Calculated properties

r²SCAN run on ordered In0.25Ga0.25Al0.5As0.5Sb0.5 in Fmm2, orthorhombic finished: formation energy = -0.4 eV per atom
PBE run on pyrite iridium oxide, (001) face, 9.7 Å thick film (remark: doubtful: it includes the strain energy of another functional's geometry) finished: surface energy = 1.9 J/m²